DFT results

At the HSE06 ΔSCF on r2SCAN geometries level, the complex formed by the hydrogen interstitial and the hydrogen interstitial in m-zirconium oxide (charge 0, atom: Zr with 2 H at 2.06 to 2.11 Å and 7 O at 2.09 to 2.27 Å, 2.1 Å from the defect) (remark: such values missed their lab check, which had only other elements) shows a ΔBE(Zr 3d) vs. defect-free bulk of -0.02 eV.